DFT results

Task: estimate the PBEsol result for MnCoGa2 (P4/mmm, No. 123).
Answer: electron phonon coupling lambda (carriers by spin, minority) 0.26 and transport electron phonon coupling (carriers by spin, minority) 0.29

Task: estimate the r2SCAN result for SrRh2P2 (I4/mmm, No. 139).
Answer: electron phonon coupling lambda 0.59, three lowest branches share of lambda 41 %, superconducting temperature 2.3 K, superconducting temperature anisotropic 2.8 K, superconducting temperature by McMillan's formula 2.7 K and superconducting temperature by Allen and Dynes formula 2.8 K